Li5Tl2 (space group No. 166), neutral missing lithium atom (v_Li) (site 2 of 3), 28 atoms per supercell; rVV10; electronic density of states near the Fermi level (within about 0.4 eV): 0.374 states/eV per atom
Ru5CoAl6 (space group No. 123), neutral cobalt-on-ruthenium antisite (Co_Ru) (site 2 of 3), 24 atoms per supercell; HSE06 hybrid DFT; electronic density of states near the Fermi level (within about 0.4 eV): 0.457 states/eV per atom